DFT results

compound	space group	system	method	remark	lowest optical phonon at the zone centre (negative if imaginary) [cm⁻¹]
ordered SnS0.5Se0.5	No. 123	+1.6% [100] uniaxial strain, lateral dimensions fixed	WC	-	-66.50
zinc-blende GaN	F-43m	+2.4% uniaxial strain along [001], other dimensions held	PET-OMAD-S (machine-learned potential)	-	508.7
half-Heusler CoTiSb	No. 216	at 4 GPa	GGA-PBEsol	-	248.6
Ag2Mg	No. 63	-	WC	doubtful: it relaxed to a cell whose proportions differ from the given one's by over 8%	25.77
AlCuNi	No. 156	-	MACE-MPA-0 (machine-learned potential)	-	107.0
Pd5Pt3Si4	No. 156	-	MACE-MPA-0 (machine-learned potential)	-	56.29
2H-WSe2	-	(0001) in-plane biaxial strain of +2%	MACE-MPA-0+D3(BJ) (machine-learned potential)	-	20.07
Ti2N2FBr	-	sheet, +0.5% biaxial strain in its plane	PET-OMat-S (machine-learned potential)	-	-105.6
L21 ZnNi2Ge	-	at 6 GPa	GGA-PBEsol	-	165.8
SiAl7	No. 123	-	GGA-PBEsol	-	135.1
Cd2RbKO3	No. 166	-	GGA-PBE	-	-168.2
HfWSe2Te2	P2/m	-	MACE-MPA-0 (machine-learned potential)	-	-46.79
wurtzite GaP	No. 186	under uniaxial strain of -1% in the [11-20] direction	SevenNet-0+D3(BJ) (machine-learned potential)	-	79.73
ordered Ga0.5Al0.5As	No. 156	-	PET-OMAD-S (machine-learned potential)	-	56.34
Hf2LaKO6	No. 123	-	GGA-PBEsol	-	-59.92
PbMg5S2Se4	Cm	-	MACE-MPA-0 (machine-learned potential)	-	17.14